DFT results

Task: estimate the r²SCAN result for PdSeS (P213) (remark: doubtful: the cell and its end members may not have kept one structure).
Answer: mixing energy relative to PdSe₂ and PdS₂ in the Pa3̄ structure 21.18 meV atom⁻¹

Task: estimate the GGA-PBEsol result for ordered PdSe₀.₂₅S₁.₇₅ (#146) (remark: doubtful: the cell and its end members may not have kept one structure).
Answer: mixing energy relative to PdSe₂ and PdS₂ in the Pa3̄ structure 10.23 meV atom⁻¹

Q: What does MACE-MPA-0 (machine-learned potential) give for Pd4Se5S3 (R3) (remark: doubtful: the cell and its end members may not have kept one structure)?
A: The mixing energy relative to PdSe₂ and PdS₂ in the Pa3̄ structure is 19.75 meV atom⁻¹.